First-principles data

Cd6SSe5 [No. 157], (10-10) facet, film thickness 12.8 Å | HSE06 hybrid DFT | mean distance to the closest neighbouring atom 2.587 Å | film thickness (nucleus to nucleus) 11.14 Å | shortest interatomic distance d_min 2.530 Å
Ta2Ru3 [No. 139], (1 1 0) facet, film thickness 6.7 Å | r2SCAN meta-GGA | mean distance to the closest neighbouring atom 2.583 Å | film thickness (nucleus to nucleus) 4.546 Å | shortest interatomic distance d_min 2.524 Å
HfTi2CrC4 [C2/m], (010) surface, 7.7 Å film | r2SCAN meta-GGA | mean distance to the closest neighbouring atom 2.027 Å | film thickness (nucleus to nucleus) 6.289 Å | shortest interatomic distance d_min 1.819 Å
PrRh2Si2 [No. 139], (1 0 0) facet, film thickness 6.1 Å | GGA-PBEsol | mean distance to the closest neighbouring atom 2.497 Å | film thickness (nucleus to nucleus) 4.162 Å | shortest interatomic distance d_min 2.325 Å